With r²SCAN+rVV10, we obtain for (benzene)(1,3-cyclohexadiene)ruthenium adsorbed on a full inhibitor layer of butanethiol (bound by BuSH → C4H9S* + ½ H2; 6.1 per nm²), less one molecule per cell, on clean Cu(111) (1.48 nm² surface unit cell) a shortest H···H distance between the molecule and an inhibitor of 2.16 Å, a precursor Ru height above the top non-hydrogen atom of the undisturbed layer of 2.5 Å and a net Bader charge of the adsorbed molecule of 0.02 e.
Calculations on an inhibitor layer of butanethiol (bound by BuSH → C4H9S* + ½ H2) on bare W(110) (1.48 nm² cell) with RPBE//r²SCAN+rVV10 (remark: r2SCAN+rVV10 missed its lab check on layers' densities and losses) yield a θ_sat, until sites run out or further molecules gain over 2.0 eV less than the first of 6.1 molecules per nm².
Calculations on the reaction [C5H7O2]* + HfCpCl3 → Cl* + [C5H7O2]Hf(C5H5)Cl2* (HfCpCl3 = trichloro(cyclopentadienyl)hafnium) at a full inhibitor layer of acetylacetone (enol) (bound by Hacac + OH* → C5H7O2* + H2O; 3.3 per nm²), less one molecule per cell, on amorphous HfO2 with 6.7 OH per 100 Å² of surface (surface cell area 1.19 nm², p = 10 Pa) with transition-state theory on HSE06-D3(BJ)//r²SCAN+rVV10 (remark: not checked against measurements; a higher saddle may lie on the way; an unconfirmed saddle; in the adsorbed product the ligand only bridges to the surface; one patch of a glass that a learned potential made; the product can fall back, so it assumes a further step that takes 1 s; with estimated vibrations) yield a lg(r_net / s⁻¹) per site, competing pathways excluded, T = 150 °C of -7.6, a lg(r_net / s⁻¹) per site, competing pathways excluded, T = 250 °C of -8.9 and a lg(r_net / s⁻¹) per site, competing pathways excluded, T = 350 °C of -9.9.
Calculations on the reaction OH* + Si(OH)(OtBu)3 → C12H27O4Si* + H2O (Si(OH)(OtBu)3 = tris(tert-butoxy)(hydroxy)silane) at a full inhibitor layer of (dimethylamino)trimethylsilane (bound by SiMe3(NMe2) + H* → SiC3H9* + C2H7N; 0.7 per nm²) on methylated amorphous SiO2 (a model of SiOCH), with 2.8 Si-CH3 and 1.4 OH per nm² (1.45 nm² cell, gas at 10 Pa) with transition-state theory on ωB97M-V//r²SCAN+rVV10 (remark: not checked against measurements; one patch of a glass that a learned potential made; the slab may have a lower form; with estimated vibrations) yield an Arrhenius activation energy for reaction from the adsorbed state (250 °C) of 1.79 eV, a decadic logarithm of the rate coefficient in s⁻¹ for reaction out of the adsorbed state at 250 °C of -5.1, a log10 of the reverse rate constant in s⁻¹ at 250 °C of 8.1 and a log10 of the reactive sticking coefficient at 250 °C of -15.9.